bare Pd(111), surface Pd atom (bonded to 9 Pd, and to Si of the adsorbate; 0.1 Å above the adsorbate-free surface's top heavy atom; one of 3 alike) beside reacted SiCl4 (split into Cl3Si (on Pd) and Cl (on Pd)), coverage 0.95 per nm²; PBEsol ΔSCF on r2SCAN+rVV10 geometries (remark: its lab check passed, but had no case like this; other products may be lower); core-level Pd 3d5/2 binding energy (from the Fermi level, calibrated to one measured line): 335.27 eV; core-level Pd 3d5/2 binding-energy shift (relative to the substrate's own line): 0.19 eV